Computed values

## B<sub>7</sub>N<sub>5</sub>P<sub>2</sub> (I-4m2, #119)
vdW-DF-cx results
average electron effective mass: 0.84 m0

## CaSrS<sub>2</sub>O<sub>8</sub> (R-3, #148)
PBEsol results
calculated minimum direct energy gap: 6.098 eV

## SnZnTeO<sub>6</sub> (P312, #149)
MACE-MPA-0 (machine-learned potential) results
remark: without LO-TO splitting
highest Γ-point phonon frequency: 627 cm^-1

## K2MgZnF6 (Fm-3m)
LDA results
θ<sub>D</sub> from elastic constants: 499.3 K